Computed values

DFT-r2SCAN gives orthorhombic Au1 Hf1 Ni2 Zr1 in Cmmm an atomic volume of 16 Å³ per atom.
DFT-r2SCAN gives monoclinic As1 In4 N2 P1 in Cm an atomic volume of 21 Å³ per atom.